Calculated properties

According to HSE06 on r²SCAN geometries, a Ga atom (neighbours O at 1.84, 1.84 and 1.84 Å; H at 1.65 Å; nearest metal Zn at 2.87 Å; 1.65 Å from the defect) at an O vacancy holding one H (charge -1; as H on metal; the missing O was bonded to 1 In, 1 Ga and 1 Zn; nearest metals Ga at 1.8 Å, Zn at 2.1 Å, In at 2.3 Å, Zn at 2.9 Å and Zn at 3.2 Å) in a-InGaZnO4 at a low density of 5.24 g/cm³ (remark: such values missed their lab check; a learned potential made the glass; it may ionize in a larger cell; metals trap two of the electrons, and in HSE06 such forms are almost never as stable as charge +1) has a NQCC C_Q for Ga-71 of 23.5 MHz and an asymmetry parameter of the nuclear quadrupole interaction of 0.42.
According to r²SCAN+rVV10, a wurtzite Al0.67Sc0.33N(0001) capacitor with shorted TiN(001) electrodes (thickness 8 cation layers, zigzag-chain ordering of the minority cation, B1-TiN strained to the film's in-plane lattice, single domain, abrupt interfaces, P pointing from the first layer to the last) (remark: not checked against measurements; the electrode is strained by up to 5.6%) has a layer-resolved density of states at EF for cation layer 7 of 0.0097 per eV per cation and a layer-resolved density of states at EF for cation layer 8 of 0.066 per eV per cation.
At the ωB97M-V/C-PCM//B3LYP-D4 level, the aqueous reaction in which a water molecule, assisted by HF, cleaves the Si-F bond of SiH3-F (microsolvated by 3 extra waters, 1 mol/L etchant, associative route, not the most favorable path found) (remark: this method missed its lab check) shows a Gibbs free energy barrier at 25 °C (largest rise from the reactants or any preceding minimum) of 74.2 kJ/mol.
According to ωB97M-V//ωB97X-D3(BJ), the unimolecular decomposition ZrClI⁻ → I + ZrCl⁻ in vacuum (remark: not checked against measurements; a ground state's spin is unsure) has an energy change on dissociation at 0 K of 4.34 eV.